Computed values

W2IrPt [Pmmm] / r2SCAN / transverse wave speed c_T in a polycrystalline solid 2.987 km/s / Debye temperature from elastic constants 399.9 K
TiMnFe2Ir2Al2 [Fmm2] / PET-OMat-S (machine-learned potential) / transverse wave speed c_T in a polycrystalline solid 3.179 km/s / Debye temperature from elastic constants 448.2 K
Mn5Sc4W [P4/mmm] / PBEsol / transverse wave speed c_T in a polycrystalline solid 2.849 km/s / Debye temperature from elastic constants 383.6 K
Y3PS2 [C2/c] / MACE-MPA-0 (machine-learned potential) / transverse wave speed c_T in a polycrystalline solid 3.410 km/s / Debye temperature from elastic constants 403.1 K
FePdSe4 [P-1] / PET-OMat-S (machine-learned potential) / transverse wave speed c_T in a polycrystalline solid 2.550 km/s / Debye temperature from elastic constants 321.6 K
MnPRh [P-62m] / PBEsol / transverse wave speed c_T in a polycrystalline solid 3.140 km/s / Debye temperature from elastic constants 448.7 K
AsNi5V [P4/mmm] / LDA / transverse wave speed c_T in a polycrystalline solid 2.747 km/s / Debye temperature from elastic constants 408.5 K
HfCr4Zn3 [P4/mmm] / r2SCAN (remark: not the ground state) / transverse wave speed c_T in a polycrystalline solid 2.674 km/s / Debye temperature from elastic constants 355.4 K
FeS4Zn3 [I-42m] / PBEsol / transverse wave speed c_T in a polycrystalline solid 2.725 km/s / Debye temperature from elastic constants 340.8 K
ordered AlAs0.5Sb0.5 [R3m] / LDA / transverse wave speed c_T in a polycrystalline solid 2.972 km/s / Debye temperature from elastic constants 335.0 K
CuHf3 [P4/mmm] / HSE06 / transverse wave speed c_T in a polycrystalline solid 2.157 km/s / Debye temperature from elastic constants 264.0 K
AlGaK2Se4 [P1] / PET-OMAD-S (machine-learned potential) / transverse wave speed c_T in a polycrystalline solid 1.587 km/s / Debye temperature from elastic constants 171.0 K
SSe2Te3Zn6 [Pmm2] / r2SCAN / transverse wave speed c_T in a polycrystalline solid 2.285 km/s / Debye temperature from elastic constants 259.6 K
HfMn4Sc5 [P4/mmm] / r2SCAN / transverse wave speed c_T in a polycrystalline solid 2.664 km/s / Debye temperature from elastic constants 323.3 K
Co3Mn2Si [P6_3/mmc] / r2SCAN / transverse wave speed c_T in a polycrystalline solid 3.442 km/s / Debye temperature from elastic constants 496.9 K
AgBiCsRb [Amm2] / HSE06 / transverse wave speed c_T in a polycrystalline solid 1.035 km/s / Debye temperature from elastic constants 98.30 K